Simulation summary

r²SCAN run on SbInF6 (space group #148), ε_biax = -2.25% in the (0001) plane finished: energy relative to the unstrained cell = 1.740 meV/atom, mean in-plane stress, positive in tension = -0.349 GPa
MACE-MPA-0 (machine-learned potential) run on RuWMoO8 (space group Cm), +1.5% biaxial strain in the (100) plane finished: energy relative to the unstrained cell = 7.004 meV/atom, mean in-plane stress, positive in tension = 5.142 GPa
PET-OMAD-S (machine-learned potential) run on Mo8Cr (space group #139), ε_biax = -2% in the (001) plane finished: energy relative to the unstrained cell = 17.41 meV/atom, mean in-plane stress, positive in tension = -9.596 GPa
r²SCAN run on FeSi-type RuSi, ε_biax = -0.75% in the (111) plane finished: energy relative to the unstrained cell = 2.198 meV/atom, mean in-plane stress, positive in tension = -3.635 GPa
rev-vdW-DF2 run on TiS3 (space group #11), +3% shear deformation between [010] and [001] finished: energy relative to the unstrained cell = 1.119 meV/atom, shear stress = 0.652 GPa
PET-OMAD-S (machine-learned potential) run on Si3Ge7 (space group I-4m2), +1.6% uniaxial strain along [100] finished: energy relative to the unstrained cell = 1.873 meV/atom, uniaxial stress, positive in tension = 1.728 GPa
r²SCAN run on ZnCdHg3S2Te3 (space group Pm), -1% biaxial strain in the (001) plane finished: energy relative to the unstrained cell = 1.620 meV/atom, mean in-plane stress, positive in tension = -0.820 GPa
PET-MAD-S 1.6 (machine-learned potential) run on Al4GaN4As (space group I-4m2), +1.5% uniaxial strain along [001] finished: energy relative to the unstrained cell = 1.350 meV/atom, uniaxial stress, positive in tension = 2.289 GPa
PET-OMAD-S (machine-learned potential) run on α-NiS, ε_biax = -2.25% in the (0001) plane finished: energy relative to the unstrained cell = 5.675 meV/atom, mean in-plane stress, positive in tension = -4.249 GPa
r²SCAN run on Nb4MoSi3C8 (space group #156), ε_biax = +1.6% in the (0001) plane finished: energy relative to the unstrained cell = 7.104 meV/atom, mean in-plane stress, positive in tension = 5.711 GPa
SevenNet-l3i5+D3(BJ) (machine-learned potential) run on InGaS3 (space group Cmc21), -1.2% biaxial strain in the (010) plane finished: energy relative to the unstrained cell = 2.398 meV/atom, mean in-plane stress, positive in tension = -1.460 GPa
r²SCAN run on Pb4Ga4GeS12 (space group P-421c), +1.2% biaxial strain in the (001) plane finished: energy relative to the unstrained cell = 1.405 meV/atom, mean in-plane stress, positive in tension = 0.760 GPa
MACE-MPA-0 (machine-learned potential) run on CeBiTe (space group #129), ε_biax = -4.5% in the (100) plane finished: energy relative to the unstrained cell = 30.38 meV/atom, mean in-plane stress, positive in tension = -3.509 GPa
PET-MAD-S 1.6 (machine-learned potential) run on tetragonal BaMoO4, +1.5% axial strain in the [100] direction finished: energy relative to the unstrained cell = 0.573 meV/atom, uniaxial stress, positive in tension = 0.743 GPa
rigid-ion Morse (force field) run on cubic perovskite SrSiO3, ε_biax = -1.5% in the (001) plane finished: energy relative to the unstrained cell = 2.423 meV/atom, mean in-plane stress, positive in tension = -2.538 GPa
PET-OMat-S (machine-learned potential) run on chalcopyrite ZnSiP2 (space group #122), ε_biax = -2.4% in the (110) plane finished: energy relative to the unstrained cell = 12.95 meV/atom, mean in-plane stress, positive in tension = -4.578 GPa
EAM (force field) run on CoPt2Ni9 (space group #123), uniaxial strain ∥ [100]: +1.6%, transverse dimensions constant finished: energy relative to the unstrained cell = 2.249 meV/atom, uniaxial stress, positive in tension = 3.936 GPa
PET-OMat-S (machine-learned potential) run on LaYScGaC (space group Pmmm), -0.8% biaxial strain in the (001) plane finished: energy relative to the unstrained cell = 1.401 meV/atom, mean in-plane stress, positive in tension = -1.231 GPa
DFT-LDA run on β-cristobalite SiO2 (space group #122), ε_biax = +1.2% in the (100) plane finished: energy relative to the unstrained cell = 1.248 meV/atom, mean in-plane stress, positive in tension = 1.252 GPa
EAM (force field) run on FeCoPd4Ni10 (space group #12), -0.5% axial strain in the [010] direction finished: energy relative to the unstrained cell = 0.140 meV/atom, uniaxial stress, positive in tension = -0.725 GPa
Stillinger-Weber (force field) run on ordered Cd0.25Hg0.75S (space group #160), +0.8% axial strain in the [1-100] direction finished: energy relative to the unstrained cell = 0.389 meV/atom, uniaxial stress, positive in tension = 0.611 GPa
PET-OMat-S (machine-learned potential) run on Cs2Hg2Te3 (space group C2/m), +4.5% shear strain between [100] and [010] finished: energy relative to the unstrained cell = 1.709 meV/atom, shear stress = 0.268 GPa
PET-MAD-S 1.6 (machine-learned potential) run on MoAs2 (space group #12), ε_biax = +2% in the (010) plane finished: energy relative to the unstrained cell = 10.25 meV/atom, mean in-plane stress, positive in tension = 4.552 GPa
rev-vdW-DF2 run on As2O3 (space group #160), -3% axial strain in the [1-100] direction (remark: doubtful: it relaxed to a cell whose proportions differ from the given one's by over 8%) finished: energy relative to the unstrained cell = 5.966 meV/atom, uniaxial stress, positive in tension = -3.364 GPa
r²SCAN run on BaMoS4 (space group I41/a), +2.4% biaxial strain in the (001) plane finished: energy relative to the unstrained cell = 4.411 meV/atom, mean in-plane stress, positive in tension = 1.036 GPa
r²SCAN run on Cu4Cd2HfSnS8 (space group #38), -1.6% axial strain in the [100] direction finished: energy relative to the unstrained cell = 1.303 meV/atom, uniaxial stress, positive in tension = -1.150 GPa
r²SCAN run on Ag4In4Se5S3 (space group P1), +2% biaxial strain in the (001) plane, other dimensions held finished: energy relative to the unstrained cell = 7.320 meV/atom, mean in-plane stress, positive in tension = 2.163 GPa
GGA-PBEsol run on Cd2Zn3Ga3 (space group #155), under biaxial strain of +3% in the (0001) plane, other dimensions fixed finished: energy relative to the unstrained cell = 12.49 meV/atom, mean in-plane stress, positive in tension = 3.475 GPa
r²SCAN run on Sn7Se5Te2 (space group #166), +2.25% shear deformation between [0001] and [1-100] finished: energy relative to the unstrained cell = 2.102 meV/atom, shear stress = 1.037 GPa
PET-OMAD-S (machine-learned potential) run on ordered Sn0.5Ge0.5 (space group #38), -1% axial strain in the [100] direction finished: energy relative to the unstrained cell = 0.058 meV/atom, uniaxial stress, positive in tension = -0.036 GPa
GGA-PBEsol run on Ba2Sr4N3H3 (space group #12), ε_biax = +1% in the (010) plane finished: energy relative to the unstrained cell = 0.972 meV/atom, mean in-plane stress, positive in tension = 0.775 GPa
r2SCAN+SOC run on TaMo2B2 (space group #127), ε_biax = +1.6% in the (001) plane (remark: doubtful) finished: energy relative to the unstrained cell = 11.39 meV/atom